DFT results

compound; symmetry; case; functional; remark; result; measured
LaAg2GeSb; P4/nmm; -; MACE-MPA-0 (machine-learned potential); -; wavenumber of the lowest-lying optical phonon at the Brillouin zone centre (negative if imaginary) -36.30 cm-1; -
tetragonal Cr₄InGa; #129; -; r2SCAN; doubtful: the cells may be in different spin or electronic states, so their differences needn't come from the stated change; average volume per atom 14 Å3/atom; -
LaNiO2; P4/mmm; at 15 GPa; PBEsol; -; net magnetization 0.0 μ_B/atom; -
Ru6CoSi7; P4/mmm; -; MACE-MPA-0 (machine-learned potential); -; "arithmetic mean of the Voigt and Reuss shear moduli 108.9 GPa; E_Hill 291.2 GPa; C11 509.0 GPa; C12 191.3 GPa; C13 192.2 GPa; C33 515.0 GPa"; -
orthorhombic ScPd₂Sb; #71; -; HSE06; -; average volume per atom 18 Å3/atom; -
wurtzite CdS; P63mc; -0.5% uniaxial strain along [1-100]; HSE06; -; "a-axis length 4.160 Å; length of lattice vector c 6.789 Å; ρ 4.700 g/cm3; mean nearest-neighbour distance 2.547 Å; shortest S–X distance (X in the first shell) 2.547 Å; maximum first-shell bond length around sulfur 2.555 Å"; "unstrained CdS (greenockite, P63mc): density = 4.8 g/cm³ (specific gravity of mineral); unstrained CdS (wurtzite, P63mc): a = 4.135, c = 6.749 Å (298 K)"
tetragonal Cu₄Al; #87; -; EAM (force field); -; average volume per atom 13 Å3/atom; -
monoclinic Sc₂Zr₂Se₃S₃; #6; -; HSE06; doubtful; density of states within about 0.2 eV of the Fermi energy 0.225 states/eV per atom; -
monoclinic MgSnAs₂O₈; #12; fixed MgSnP₂O₈ cell; HSE06+BSE; -; refractive index n at 589 nm with electron-hole interaction 1.867; -
ZnPtF6; P-31c; -; PBEsol; -; "C33 93.91 GPa; C44 39.18 GPa; Poisson's ratio from the Hill-averaged bulk and shear moduli 0.264; longitudinal sound velocity v_l (polycrystalline) 3.579 km/s; v_t (polycrystal) 2.026 km/s; Debye temperature derived from elastic moduli 291.1 K"; -
trigonal Mn₂Rh₃As; #164; fixed Mn₂Rh₃Sb cell; PBEsol+SOC; -; net magnetization 1.6 μ_B/atom; -
TiGeO4; P-421m; -; PBEsol; -; average volume per atom 10 Å3/atom; -